Calculated properties

r2SCAN gives P substituting for Ge (site 9 of 12) in SnGe12Si3 in Pm (1 in 24) a lattice parameter along the a axis of 6.983 Å, a unit-cell edge length b of 4.022 Å, a cell length c of 13.27 Å, a mean distance between the dopant and its 4 nearest neighbours of 2.411 Å and a volume change per atom of 0.004 %.

MACE-MPA-0 (machine-learned potential) gives a neutral S interstitial in Y5S7 in C2/m (36-atom cell, S-rich) a formation energy of -0.25 eV.

r2SCAN+D3(BJ) gives $\mathrm{N_{S}}$ (site 1 of 3) in monoclinic VPt$_{3}$S$_{3}$Se$_{5}$ in Cm, no. 8 (dopant: N, 11.1%) a DOS within ~0.4 eV of E$_{F}$ of 0.226 states/eV per atom, a spin polarization near E$_{F}$ of 39.11 %, a net spin magnetization integrated over the cell of 2.628 μ_B and a max. atomic spin moment m$_{s}$ of 1.164 μ_B.

r2SCAN predicts that a (110)-oriented tetragonal Ti$_{2}$FePt surface in P4/mmm, no. 123 (film thickness 10.1 Å) has a DOS within ~0.2 eV of E$_{F}$ of 0.861 states/eV per atom.

HSE06 predicts that a neutral He interstitial in ScCuSnS3 in P21/m (36-atom cell, from the pure elements) (remark: doubtful: it includes the strain energy of another functional's geometry) has a formation energy of 0.76 eV.

r2SCAN predicts that tetragonal TaRuCo$_{2}$ in I4/mmm, no. 139 has a DOS within ~0.2 eV of E$_{F}$ of 0.706 states/eV per atom, an average Fermi velocity of 3.375 10⁵ m/s, a Hill-averaged shear modulus G$_{H}$ of 142.2 GPa, an E$_{Hill}$ of 364.0 GPa, an elastic stiffness c11 of 396.7 GPa and an elastic stiffness c12 of 257.8 GPa.

HSE06 gives a (110)-oriented orthorhombic Mg$_{3}$Au$_{2}$In surface in Pmc2$_{1}$, no. 26 (film thickness 7.9 Å) (remark: doubtful: it includes the strain energy of another functional's geometry) a surface formation energy of 0.97 J m⁻².

HSE06 gives neutral $\mathrm{V_{Sr}}$ (12-fold site) in trigonal Sr$_{6}$RhGa$_{2}$ in P31m, no. 157 (cell size N$_{atoms}$ = 27) a DOS within ~0.4 eV of E$_{F}$ of 0.540 states/eV per atom.

PBEsol+D3 gives Mg2SeTe in I-42d an average volume per atom of 29.4 A^3/atom.

r2SCAN gives a (110)-oriented tetragonal PtAu$_{3}$ surface in P4/mmm, no. 123 (film thickness 8.1 Å) a surface formation energy of 1.27 J m⁻².

r2SCAN gives monoclinic Zr$_{3}$TiN in C2/m, no. 12 a lattice parameter along the a axis of 7.494 Å, a unit-cell edge length b of 9.956 Å, a cell length c of 6.045 Å, a calculated density of 6.082 g/cm³, an average distance from each atom to its closest neighbor of 2.169 Å and a conventional unit cell angle β of 125.7 deg.

HSE06 predicts that a free-standing 2D crystal of rhombohedral cobalt(II) selenide (CoSe) in R-3m, no. 166 (1 ML) has a DOS within ~0.2 eV of E$_{F}$ of 0.495 states/eV per atom.

r2SCAN predicts that tetragonal ordered In$_{0.5}$Al$_{0.5}$As$_{0.5}$Sb$_{0.5}$ in P-4m2, no. 115 has a lattice parameter along the a axis of 4.329 Å and a cell length c of 12.27 Å.

r2SCAN gives a (010)-oriented surface of orthorhombic silver aluminum disulfide (AgAlS$_{2}$) in Pna2$_{1}$, no. 33 (film thickness 15.7 Å) an EA of 3.74 eV.

PBEsol gives monoclinic SnBi$_{2}$As$_{2}$S$_{7}$ in Cm, no. 8 a calculated density of 5.656 g/cm³, an average distance from each atom to its closest neighbor of 2.552 Å, a lattice parameter along the a axis of 12.50 Å, a unit-cell edge length b of 3.794 Å, a cell length c of 11.54 Å and a conventional unit cell angle β of 102.2 deg.

TM gives the (10-10) surface of Ga2AlSb3 in P63mc (7.5 Å film) an EA of 4.00 eV.

rVV10 gives $\mathrm{P_{S}}$ in triclinic MoSCl$_{3}$ in P-1, no. 2 (1/8 substitution) a net spin magnetization integrated over the cell of 7 μ_B and a max. atomic spin moment m$_{s}$ of 0.733 μ_B.

PET-OMAD-S (machine-learned potential) predicts that hexagonal Zr$_{3}$IrRh$_{2}$Zn$_{3}$ in P-62m, no. 189 has a lowest zone-center optical phonon frequency (negative if imaginary) of 97.94 cm⁻¹.

HISS+SOC predicts that $\mathrm{K_{Cs}}$ (site 1 of 3) in monoclinic ordered Cs$_{1.5}$Rb$_{0.5}$AgBi in Pm, no. 6 (dopant: K, 5.56%) has a calculated largest eigenvalue gap in the neighborhood of the Fermi level of 1.156 eV and a calculated energy separation between the highest filled and lowest empty states of 1.156 eV.

WC gives a (001)-oriented triclinic CuPbAsO$_{4}$ surface in P-1, no. 2 (film thickness 15.0 Å) a calculated VBM–CBM gap of 1.64 eV.

PBEsol gives $\mathrm{Na_{Sn}}$ in tetragonal Sn$_{6}$SiO$_{8}$ in I-4m2, no. 119 (1/12 substitution) (remark: doubtful: the moment doesn't fit the electron count, so bands are partly filled on this k-mesh) a net spin magnetization integrated over the cell of 0.518 μ_B and a max. atomic spin moment m$_{s}$ of 0.043 μ_B.

rev-vdW-DF2 predicts that trigonal dizirconium carbide (Zr$_{2}$C) in P-3m1, no. 164 has a DOS within ~0.4 eV of E$_{F}$ of 0.848 states/eV per atom.

HISS predicts that a (11-20)-oriented trigonal LiRaFeF$_{6}$ surface in P312, no. 149 (film thickness 10.6 Å) has a total magnetic moment per atom of 0.56 μB/atom.

r2SCAN gives neutral $\mathrm{H_{i}}$ in orthorhombic Ti$_{2}$NbRuAl$_{4}$ in Pmmm, no. 47 (cell size N$_{atoms}$ = 32) a displacement d$_{max}$ of the most displaced host atom of 0.065 Å.